Q: What does B1WC give for CsRb2ReO4 [P-421m]?
A: The calculated bandgap is 3.27 eV.

Task: estimate the PBEsol result for CsK2MnSe4 [I-42m] (spins parallel).
Answer: highest spin magnetic moment among all atomic sites 1.895 μB